r²SCAN gives Sc4SnBiO (space group Cmcm) a partial DOS of Sc 3d states at EF per eV and Sc atom of 0.89, a partial DOS of Sn 5s states at EF per eV and Sn atom of 0.003, a partial DOS of Sn 5p states at EF per eV and Sn atom of 0.10, a partial DOS of Bi 6s states at EF per eV and Bi atom of 0.004, a partial DOS of Bi 6p states at EF per eV and Bi atom of 0.065 and a partial DOS of O 2p states at EF per eV and O atom of 0.033.
r²SCAN predicts that La2Ni4SnP3 (space group P-4m2) has a N(EF) with SOC of 0.57 per eV per atom.
r²SCAN predicts that Pd12CuSn3 (space group P4/mmm) has a formation energy from the elements of -0.4 eV/atom.
r2SCAN + spin-orbit coupling gives Ba3LaTa3O12 (space group R3m) a valence-band spin splitting Δv of 0.00 meV, a SOC-induced conduction-band spin splitting of 0.00 meV and a k-linear conduction-band spin-splitting coefficient of 0.12 eV Å.
r²SCAN gives AcAg4Cd2 (space group I4/mmm) an ε′(633 nm) of -10 and an imaginary part of the relative permittivity at 633 nm of 14.
r2SCAN+rVV10 gives La7BCl12 (space group R-3) a μ0M of 0.038 T and a Fermi-level spin polarization of 63 %.
r²SCAN gives Na2Ti2Sb2O (space group I4/mmm) an O 2p orbital occupancy per atom of 5.0 and an EF-referenced center of mass of the occupied O 2p partial DOS of -6.00 eV.
r²SCAN gives Y3Ga3AlGe2 (space group P-62m) an Al 3p orbital occupancy per atom of 2.0, an EF-referenced center of mass of the occupied Al 3p partial DOS of -4.33 eV, a Ge 4s orbital occupancy per atom of 1.3, an EF-referenced center of mass of the occupied Ge 4s partial DOS of -9.07 eV, a Ge 4p orbital occupancy per atom of 2.9 and an EF-referenced center of mass of the occupied Ge 4p partial DOS of -3.09 eV.
HSE06 gives Sr7CaIr2O12 (space group R32) a largest unsigned sphere-projected magnetic moment among iridium sites of 0.51 μ_B.
r2SCAN+rVV10 predicts that Ag2MgGaSe4 (space group I-4) has a shear modulus μ of 9.6 GPa, a Young's modulus E of 27.3 GPa, a Poisson's ratio ν of 0.42, a density of 5.15 g/cm3, an inverse volume compressibility of 55.7 GPa and a universal anisotropy of 1.7.
r2SCAN+rVV10 predicts that CaInAs (space group P4/nmm) has a shear modulus μ of 24.9 GPa, a Young's modulus E of 62.3 GPa, a Poisson's ratio ν of 0.25, a density of 4.75 g/cm3, an inverse volume compressibility of 41.9 GPa and a universal anisotropy of 0.79.
r²SCAN gives KAlGeO4 (space group P63) a m* of holes parallel to the (001) plane of 8.7 m_e and a mh* along c of 1.6 m_e.
r2SCAN+U predicts that AgPuF6 (space group P-31c) has a mean Bader basin volume V_Bader of Ag of 19.0 Å^3, a mean Bader basin volume V_Bader of Pu of 15.1 Å^3 and a mean Bader basin volume V_Bader of F of 17.2 Å^3.
r²SCAN predicts that Li3AuO2 (space group P42/mnm) has an in-plane (ab) electron effective mass of 2.3 m_e and an electron effective mass along c of 0.66 m_e.
r²SCAN predicts that NbNi2Pt2 (space group C2/c) has a N(EF) with SOC of 0.83 per eV per atom and a SOC-corrected cohesive energy of 5.56 eV/atom.
r²SCAN gives LaAu9Zn3 (space group C2/m) an avg. Im ε_inter for λ from 800 to 2500 nm of 54.